Computed values

1. ScTaN2 [No. 194]: r2SCAN meta-GGA crystal density 9.83 g/cm3, decomposition energy (negative if stable) -77 meV/atom, crystal binding energy relative to isolated atoms 7.26 eV per atom